First-principles data

Calculations on an O atom (bonded to 4 In; 3.64 Å from the defect) at an O vacancy holding two H (charge +2; as one H on metal and a hydroxyl; the missing O was bonded to 2 In and 1 Ga; nearest metals Ga at 1.8 Å, In at 2.0 Å, In at 2.3 Å, In at 3.2 Å and In at 3.5 Å) in amorphous In-Ga-Zn oxide (In:Ga:Zn = 10:1:1) with r2SCAN (remark: not checked against measurements; a learned potential made the glass; without the cell's charged background, about 0.2 eV higher per unit of positive charge; with the core hole its sign may differ) yield an initial-state O 1s binding energy relative to the average for oxygen in the defect-free film of -0.19 eV and an initial-state O 1s core-level binding energy shift relative to the same atom in the defect-free structure of 0.00 eV. With r2SCAN, we obtain for an O atom (bonded to 3 In and 1 Zn; 2.68 Å from the defect) (the higher in shift of 2 such) at an O vacancy holding two H (charge 0; as two H on metals; the missing O was bonded to 4 In; nearest metals In at 1.9 Å, In at 2.1 Å, In at 2.4 Å, In at 2.6 Å and In at 3.4 Å) in amorphous indium zinc oxide with an atomic In:Zn ratio of 2:1 (remark: not checked against measurements; a learned potential made the glass; with the core hole its sign may differ) an initial-state O 1s binding energy relative to the average for oxygen in the defect-free film of -0.18 eV and an initial-state O 1s core-level binding energy shift relative to the same atom in the defect-free structure of -0.03 eV. With r2SCAN, we obtain for an O atom (bonded to 1 Ga and 2 Zn; 3.37 Å from the defect) at an O vacancy holding one H (charge +1; as H on metal; the missing O was bonded to 2 Ga and 1 Zn; nearest metals Ga at 1.8 Å, Zn at 2.0 Å, Ga at 2.8 Å, Ga at 3.5 Å and Ga at 3.6 Å) in amorphous gallium zinc oxide with an atomic Ga:Zn ratio of 1:1 (remark: not checked against measurements; a learned potential made the glass; without the cell's charged background, about 0.2 eV higher per unit of positive charge; with the core hole its sign may differ) an initial-state O 1s binding energy relative to the average for oxygen in the defect-free film of 0.00 eV and an initial-state O 1s core-level binding energy shift relative to the same atom in the defect-free structure of 0.06 eV. Calculations on an O atom (bonded to 1 In and 3 Zn; to 2 In and 2 Zn without the defect; 3.61 Å from the defect) at an O vacancy (charge +2; the missing O was bonded to 1 In and 3 Zn; nearest metals Zn at 1.9 Å, Zn at 2.4 Å, Zn at 2.4 Å, In at 2.6 Å and Zn at 3.1 Å) in amorphous In-Ga-Zn oxide (In:Ga:Zn = 2:1:2) with r2SCAN (remark: not checked against measurements; a learned potential made the glass; without the cell's charged background, about 0.2 eV higher per unit of positive charge; with the core hole its sign may differ) yield an initial-state O 1s binding energy relative to the average for oxygen in the defect-free film of -0.18 eV and an initial-state O 1s core-level binding energy shift relative to the same atom in the defect-free structure of -0.40 eV. Calculations on an O atom (bonded to 1 In and 2 Ga; 3.63 Å from the defect) (the higher in shift of 2 such) at an O vacancy (charge 0; the missing O was bonded to 3 Ga; nearest metals Ga at 1.4 Å, Ga at 1.6 Å, Ga at 2.8 Å, Ga at 3.2 Å and Ga at 3.4 Å) in amorphous indium gallium oxide with an atomic In:Ga ratio of 1:5 with r2SCAN (remark: not checked against measurements; a learned potential made the glass; with the core hole its sign may differ) yield an initial-state O 1s binding energy relative to the average for oxygen in the defect-free film of -0.24 eV and an initial-state O 1s core-level binding energy shift relative to the same atom in the defect-free structure of -0.34 eV. With r2SCAN, we obtain for an O atom (bonded to 5 In; 3.20 Å from the defect) at an O vacancy (charge +2; the missing O was bonded to 3 In and 2 Zn; nearest metals In at 2.3 Å, Zn at 2.5 Å, In at 2.5 Å, Zn at 2.5 Å and In at 2.6 Å) in amorphous 4:1:1 indium-gallium-zinc oxide (remark: not checked against measurements; a learned potential made the glass; includes a lasting rearrangement of the glass; without the cell's charged background, about 0.2 eV higher per unit of positive charge; with the core hole its sign may differ) an initial-state O 1s binding energy relative to the average for oxygen in the defect-free film of 0.25 eV and an initial-state O 1s core-level binding energy shift relative to the same atom in the defect-free structure of 0.14 eV. Calculations on an O atom (bonded to 2 In, 1 Ga and 1 Zn; 2.93 Å from the defect) at an O vacancy with one H 3.0 Å away (charge -1; as H on metal; the missing O was bonded to 2 In and 1 Zn; the metals nearest to the vacant site are In at 1.4 Å, In at 2.4 Å, Zn at 2.6 Å, Ga at 3.1 Å and In at 3.7 Å) in reduced-density amorphous InGaZnO4 (ρ = 4.75 g cm⁻³) with r2SCAN (remark: not checked against measurements; a learned potential made the glass; metals trap two of the electrons, and in HSE06 such forms are almost never as stable as charge +1; without the cell's charged background, about 0.2 eV higher per unit of positive charge; with the core hole its sign may differ) yield an initial-state O 1s binding energy relative to the average for oxygen in the defect-free film of -0.18 eV and an initial-state O 1s core-level binding energy shift relative to the same atom in the defect-free structure of -0.21 eV. With r2SCAN, we obtain for an O atom (bonded to 2 In and 2 Ga; 2.52 Å from the defect) at interstitial H (charge -1; as H on metal; nearest metals Ga at 1.7 Å, In at 1.9 Å, In at 2.9 Å, In at 3.2 Å and Ga at 3.6 Å) in amorphous indium gallium oxide with an atomic In:Ga ratio of 2:1 (remark: not checked against measurements; a learned potential made the glass; usually not the lowest form at this charge; without the cell's charged background, about 0.2 eV higher per unit of positive charge; with the core hole its sign may differ) an initial-state O 1s binding energy relative to the average for oxygen in the defect-free film of 0.55 eV and an initial-state O 1s core-level binding energy shift relative to the same atom in the defect-free structure of 0.07 eV. With r2SCAN, we obtain for an O atom (bonded to 2 In and 2 Zn; 3.87 Å from the defect) at an O vacancy (charge 0; the missing O was bonded to 1 In and 3 Zn; nearest metals Zn at 1.8 Å, Zn at 1.9 Å, In at 2.2 Å, Zn at 2.8 Å and Zn at 3.4 Å) in amorphous indium zinc oxide with an atomic In:Zn ratio of 1:3 (remark: not checked against measurements; a learned potential made the glass; with the core hole its sign may differ) an initial-state O 1s binding energy relative to the average for oxygen in the defect-free film of -0.61 eV and an initial-state O 1s core-level binding energy shift relative to the same atom in the defect-free structure of 0.01 eV. Calculations on an O atom (bonded to 1 In and 3 Zn; 2.85 Å from the defect) at an O vacancy holding two H (charge 0; as two H on metals; the missing O was bonded to 2 In and 2 Zn; nearest metals Zn at 2.1 Å, Zn at 2.1 Å, In at 2.2 Å, In at 2.8 Å and Zn at 3.2 Å) in amorphous indium zinc oxide with an atomic In:Zn ratio of 1:5 with r2SCAN (remark: not checked against measurements; a learned potential made the glass; with the core hole its sign may differ) yield an initial-state O 1s binding energy relative to the average for oxygen in the defect-free film of -0.04 eV and an initial-state O 1s core-level binding energy shift relative to the same atom in the defect-free structure of -0.06 eV. With r2SCAN, we obtain for an O atom (bonded to 2 Ga and 1 Zn; to 3 Ga without the defect; 3.49 Å from the defect) at interstitial H (charge +1; as a hydroxyl; nearest metals Ga at 2.4 Å, Zn at 2.5 Å, Zn at 2.5 Å, Ga at 2.6 Å and Ga at 2.8 Å) in amorphous Ga-Zn oxide (Ga:Zn = 5:1) (remark: not checked against measurements; a learned potential made the glass; without the cell's charged background, about 0.2 eV higher per unit of positive charge; with the core hole its sign may differ) an initial-state O 1s binding energy relative to the average for oxygen in the defect-free film of 0.33 eV and an initial-state O 1s core-level binding energy shift relative to the same atom in the defect-free structure of 0.10 eV. With r2SCAN, we obtain for an O atom (bonded to 3 In and 1 Zn; 2.75 Å from the defect) at interstitial H (charge -1; as H on metal; nearest metals In at 1.9 Å, In at 2.0 Å, In at 3.0 Å, Zn at 3.5 Å and Zn at 3.6 Å) in amorphous 2:1:3 indium-gallium-zinc oxide (remark: not checked against measurements; a learned potential made the glass; usually not the lowest form at this charge; includes a lasting rearrangement of the glass; without the cell's charged background, about 0.2 eV higher per unit of positive charge; with the core hole its sign may differ) an initial-state O 1s binding energy relative to the average for oxygen in the defect-free film of 0.04 eV and an initial-state O 1s core-level binding energy shift relative to the same atom in the defect-free structure of 0.09 eV. With r2SCAN, we obtain for an O atom (bonded to 2 In and 2 Zn; 3.25 Å from the defect) at interstitial H (charge +1; as a hydroxyl; nearest metals In at 2.5 Å, Ga at 2.6 Å, Zn at 2.6 Å, In at 2.6 Å and In at 2.7 Å) in amorphous 3:1:1 indium-gallium-zinc oxide (remark: not checked against measurements; a learned potential made the glass; without the cell's charged background, about 0.2 eV higher per unit of positive charge; with the core hole its sign may differ) an initial-state O 1s binding energy relative to the average for oxygen in the defect-free film of 0.31 eV and an initial-state O 1s core-level binding energy shift relative to the same atom in the defect-free structure of 0.24 eV.